DFT results

According to DFT (LDA), NiCoRu₂ (P6̄m2) has a magnetic moment of 0.16 μB/atom.